First-principles data

DFT (r2SCAN) gives a (0001)-oriented Al2Si4Y3Zn2 surface [P63/mmc] a surface energy of 0.97 J/m2.